Computed values

* CoC₄N₂H₈O₄ (space group C2/m, #12), nanosheet, 2-layer: r2SCAN+rVV10 largest spin moment on one atom 2.646 μB
* Cu1 Hf1 Ni2(100) (space group I4/mmm, #139), slab thickness = 3.8 Å: HISS+SOC (remark: doubtful) density of states within about 0.2 eV of the Fermi level 0.544 states/eV per atom
* HfRu2Ge (space group Fm-3m), (110) surface, 8.8 Å film: PBEsol density of states within about 0.2 eV of the Fermi level 0.524 states/eV per atom
* Ni6 Ru1 Zn1 (space group P4/mmm, #123), neutral ruthenium-on-zinc antisite defect (RuZn), 32-atom host supercell, chemical potentials taken from the elemental phases: r2SCAN (remark: doubtful: the cells may be in different spin or electronic states, so their differences needn't come from the stated change) formation energy -0.53 eV
* chalcopyrite magnesium silicon arsenide (space group I4̄2d, #122), antimony substituting for magnesium (SbMg), 1 out of 16: MACE-MPA-0+D3(BJ) (machine-learned potential) substitution energy 1.69 eV
* Ga1 Hf1 Sb2 Zr5 (space group Amm2, #38): optB86b-vdW density of states within about 0.4 eV of the Fermi level 0.483 states/eV per atom
* Hf1 N4 Ti1 Zr2 (space group P3m1, #156), neutral hafnium-on-titanium antisite defect (HfTi), 32-atom host supercell, chemical potentials taken from the elemental phases: r2SCAN (remark: doubtful) formation energy -0.38 eV
* Pd1 Sr1 Te1 (space group I4₁md, #109): HSE06 volume 27.2 Å³ per atom